Simulation summary

We ran RPBE//r²SCAN+rVV10 on the etch step *TiF + *F → TiF2(g) (the Ti is an adatom, and takes F from the terrace) on Ti(0001) with 3.4 F per nm² on its terrace (1.19 nm² cell) (remark: not checked against measurements; its electronic state is in doubt; r2SCAN+rVV10's magnetism here may be an artefact; the open-shell product is less sure) and found that its reaction energy including product desorption is 3.21 eV, its energy change on desorption of the gaseous product is 3.02 eV and its desorption energy of the gaseous product relative to its most stable adsorbed state found is 3.26 eV.

We ran LAK on r²SCAN geometries on an O atom (bonded to 3 In and 1 Ga; 2.93 Å from the defect) at an O vacancy (charge +2; the missing O was bonded to 2 In and 1 Ga; nearest metals Ga at 2.0 Å, In at 2.1 Å, In at 2.5 Å, In at 3.0 Å and In at 3.2 Å) in amorphous In-Ga-O with In:Ga = 1:2 (remark: such values missed their lab check; a learned potential made the glass) and found that its oxygen-17 quadrupolar coupling C_Q is 2.76 MHz.

When a C atom (in C4H9O2Sb; bonded to 2 H, O and C) of the adsorbed product of the step O-Sb(OEt)2* + H → O-Sb(OEt)(OCHMe)* + H2 (earlier: Sb(OEt)3 binds at O-H and loses OEt as EtOH) on α-cristobalite SiO2(101) slab with single (Q3) silanols at a coverage of 4.9 nm⁻² (surface coverage 0.61 nm⁻²) is calculated with PBEsol ΔSCF on r²SCAN+rVV10 geometries (remark: not checked against measurements; the product may have lower forms; less sure, as electrons probably drifted into a level that the hole pulls down), the core-level C 1s binding-energy shift (relative to C bonded to 2 H, O and C in gaseous Sb(OEt)3) is 0.28 eV.

When antimony replacing aluminum (Sb_Al) in rhombohedral AlLaO3 (space group R-3c) (charge state 0) is calculated with r2SCAN meta-GGA, the O Bader charge (mean of 3 atoms, 2.1 Å from defect centre) is -1.46 e, the O Bader charge (mean of 3 atoms, 2.2 Å from defect centre) is -1.46 e, the QTAIM charge of a single La atom 3.2 Å away from the defect centre is 2.08 e, the La Bader charge (mean of 3 atoms, 3.3 Å from defect centre) is 2.14 e, the La Bader charge (mean of 3 atoms, 3.4 Å from defect centre) is 2.14 e and the QTAIM charge of a single La atom 3.5 Å away from the defect centre is 2.15 e.

We ran HSE06 on r²SCAN geometries on an In atom (bonded to 6 O; to 5 O without the defect; 3.86 Å from the defect) at interstitial H (charge -1; as a hydroxyl; nearest metals Zn at 2.5 Å, Zn at 2.5 Å, In at 2.7 Å, In at 2.9 Å and Zn at 3.0 Å) in amorphous In-Zn-O with In:Zn = 1:2 (remark: such values missed their lab check, which had only other elements; a learned potential made the glass; it may ionize in a larger cell; metals trap two of the electrons, and in HSE06 such forms are almost never as stable as charge +1; includes a lasting rearrangement of the glass) and found that its ¹¹⁵In NQCC (C_Q) is 97 MHz.

When SiCl3F(ads) on the mixed Si–Ti termination of C54-TiSi2(131) (unit cell edges a < b < c) is calculated with rev-vdW-DF2, the adsorption zero-point energy difference, adsorbed minus free state is 0.01 eV, the q_ads (Bader) is -0.09 e, the adsorption-induced work function shift Δφ for a surface area of 1.11 nm² per adsorbate is -0.37 eV and the highest adsorbate normal-mode frequency (harmonic approximation) is 898 cm-1.

When an O atom (bonded to 2 In and 2 Zn; 3.45 Å from the defect) at an O vacancy (charge +2; the missing O was bonded to 1 In and 3 Zn; nearest metals Zn at 2.0 Å, Zn at 2.2 Å, Zn at 2.5 Å, In at 2.6 Å and In at 3.3 Å) in amorphous In-Zn oxide (In:Zn = 1:5) is calculated with HSE06 on r²SCAN geometries (remark: such values missed their lab check; a learned potential made the glass; the sign means little, as η is near 1), the oxygen-17 quadrupolar coupling C_Q is -1.10 MHz.

When a complex of a silicon-on-carbon antisite and a vacant carbon site (Si_C–Va_C) in 4H-SiC (on two quasi-cubic C lattice sites, total spin moment 0 μB in the +2 charge state and 1 μB in the +1 charge state) is calculated with HSE06 hybrid DFT, the mass-weighted displacement ΔQ between charge states +2 and +1 is 1.85 amu^½ Å and the largest single-atom relaxation between charge states +2 and +1 is 0.24 Å.

When He bound to the Al vacancy in Al3Ti (space group I4/mmm) (most stable of the nonequivalent Al vacancy sites) is calculated with RPBE on rescaled r²SCAN geometries (remark: not checked against measurements), the log10 of the vacancy-to-host-atom ratio at which half of the helium is trapped at 100 °C is -34.6, the log10 of the vacancy-to-host-atom ratio at which half of the helium is trapped at 400 °C is -19.6 and the log10 of the vacancy-to-host-atom ratio at which half of the helium is trapped at 800 °C is -12.7.

We ran r²SCAN+rVV10 on Er on Ge's site in alpha-GeSe (space group Pnma) and found that its QTAIM charge of the Er atom with the defect in the +1 charge state is 1.85 e.

We ran RPBE-D3//r²SCAN+rVV10 on F2 on clean monoclinic HfO2(001) (coverage 0.95 per nm², reacted: split into 2 × F (on Hf), 1 F-F bond opened) (remark: not checked against measurements; the surface is metastable, as it has a lower form) and found that its adsorption energy of the reacted state relative to the gas-phase molecule (negative if exothermic) is -5.61 eV.

When the reaction N2O* → NO* + N* on Rh(111) precovered with 3.0 PF3 per nm² (1.01 nm² cell) is calculated with RPBE//rev-vdW-DF2 (remark: the saddle is mainly another motion than the bond's breaking), the activation barrier relative to the adsorbed reactant is 0.44 eV, the reverse barrier height, Eb,rev, from products at infinite separation on the surface is 1.76 eV, the transition-state level on the energy profile, with the gas-phase reactant as zero is 0.42 eV and the ΔETS relative to the clean surface (gas-phase reference for both) is -0.17 eV.